homogeneous gas-phase protolytic reaction between Sn(CH3)F3 and HF producing SnF4 and CH4; transition-state theory with Eckart tunneling on CCSD(T)//ωB97X-D3(BJ) (remark: the same calculation in ωB97M-V missed its lab check on rates; its basis overbinds saddles with such heavy atoms, so the barrier is probably too low); log10 rate constant (cm3 molecule-1 s-1, 100 °C, high-P limit): -31.2; log10 rate constant (cm3 molecule-1 s-1, 200 °C, high-P limit): -27.5; log10 rate constant (cm3 molecule-1 s-1, 300 °C, high-P limit): -25.0; log10 rate constant (cm3 molecule-1 s-1, 400 °C, high-P limit): -23.2